GGA-PBEsol predicts that Ca2AlSi [Amm2] (using the Ca2GaSi cell parameters) has a density of electronic states g(E) within roughly 0.2 eV on either side of the Fermi level of 0.373 states/eV per atom, an average electron speed at the Fermi level of 3.815 10⁵ m/s, a direction-averaged Drude plasma frequency of 2.576 eV and a ρ × λ (directional average) of 31.69 10⁻¹⁶ Ω m².

SevenNet-l3i5 (machine-learned potential) predicts that Zr4TeSe3 [I4mm] has a transverse acoustic velocity v_T in polycrystalline form of 1.825 km/s and a Θ_D (elastic) of 208.3 K.

HSE gives Ba2Sr2P2O [I4/mmm] a computed VBM–CBM gap of 1.23 eV.

GGA-PBEsol gives InAlBAs3 [Pmn2_1] an arithmetic mean of the Voigt and Reuss shear moduli of 44.01 GPa, a Young's modulus (Voigt–Reuss–Hill average) of 110.8 GPa, a Poisson's ratio (Voigt–Reuss–Hill average) of 0.259, a Vickers hardness (empirical model) of 6.646 GPa and a polycrystalline longitudinal sound velocity of 5.200 km/s.

GW (G0W0 from HSE06) predicts that MgCu2GeSe4 [I-42m] ([001] axis strained uniaxially by -1.5%) has a computed VBM–CBM gap of 1.31 eV.

HSE predicts that Na2AcYS4 [P2/m] (under an applied pressure of 3 GPa) has a computed VBM–CBM gap of 3.25 eV.

r²SCAN predicts that Rb2PdO2 [Immm] has an average ε_∞ of 4.249 and a directionally averaged long-wavelength refractive index of 2.061.

r²SCAN+D3(BJ) predicts that rhombohedral Sb2Te3 [R-3m] (-1.6% uniaxial strain along [1-100]) has a cell parameter a of 4.233 Å, a c of 31.15 Å, a crystallographic density D_x of 6.389 g/cm3, a nearest-neighbor distance averaged over all atoms of 3.016 Å, a shortest Te nearest-neighbour distance of 2.981 Å and a longest Te bond length in the first coordination shell of 3.159 Å. In experiments on unstrained Sb2Te3 (rhombohedral, R-3m), the density is 6.5 g/cm³. In experiments on unstrained Sb2Te3 (tetradymite, R-3m), a = 4.25, c = 30.3 Å (298 K).

PET-OMAD-S (machine-learned potential) gives Ga2B3P5 [Imm2] a formation enthalpy of -0.28 eV per atom.

GGA-PBEsol gives Ag9Cu [P4/mmm] a lowest optical-branch frequency at the BZ center (negative for an imaginary mode) of 35.88 cm⁻¹.

HSE predicts that VNb5N6 [P-62m] has a volume of 10.1 Å³ per atom.

GGA-PBEsol gives Cs2Na3LiAsP [Pm] an electron effective mass of 0.12 m_0.

GGA-PBEsol gives SbInSe2 [R3m] (using the AlInSe2 cell parameters) a lowest optical-branch frequency at the BZ center (negative for an imaginary mode) of 81.39 cm⁻¹.

r²SCAN predicts that In2Ga4AlSb7 [Imm2] has a crystallographic density D_x of 5.366 g/cm3, a nearest-neighbor distance averaged over all atoms of 2.701 Å, a cell parameter a of 4.425 Å, a lattice parameter b of 4.427 Å, a c of 43.85 Å and an average Sb-site bond length (4 nearest neighbors) of 2.712 Å.

N12 gives MoSbBi [I4/mmm] (+0.5% biaxial strain in the (001) plane) a density of electronic states g(E) within roughly 0.2 eV on either side of the Fermi level of 0.577 states/eV per atom.

PET-OMat-S (machine-learned potential) predicts that SrCuNiP2 [I-4m2] has a volume of 16.0 Å³ per atom.

GGA-PBEsol gives Sr2MoH2 [Fmmm] a volume of 21.2 Å³ per atom.

HSE06+BSE gives RbKAlF5 [Pmmm] an E_b (lowest direct exciton) of 1.815 eV and a refractive index at λ = 589 nm from the Bethe–Salpeter equation of 1.436.

r²SCAN predicts that BiSbO4 [I4_1/a] has an average ε_∞ of 5.354, a directionally averaged long-wavelength refractive index of 2.314 and a n_e − n_o of -0.036.

rSCAN predicts that Ti4GaGe [P4/mmm] (remark: doubtful: it includes the strain energy of another functional's geometry) has a formation enthalpy of -0.46 eV per atom.

PET-OMat-S+D3(BJ) (machine-learned potential) predicts that LiO2Cl [Cmcm] (remark: without LO-TO splitting) has a highest-frequency Γ mode without LO–TO splitting of 794 cm⁻¹.

r²SCAN gives CsBeP [P6_3/mmc] a volume of 24.4 Å³ per atom.

PET-OMat-S (machine-learned potential) gives MgTi2Rh3 [P4/mmm] an elastic modulus C44 of 62.82 GPa, a Poisson's ratio (Voigt–Reuss–Hill average) of 0.373, a polycrystalline longitudinal sound velocity of 4.952 km/s, a transverse acoustic velocity v_T in polycrystalline form of 2.228 km/s and a Θ_D (elastic) of 302.5 K.

PET-MAD-S 1.6+D3(BJ) (machine-learned potential) gives Lu3Se2SF3 [R32] a K_0 of 106 GPa.